First-principles data

## Au2 Pd1 Sr1 (R3̄m, #166)
HSE06 hybrid DFT results
computed energy gap: 0.0 eV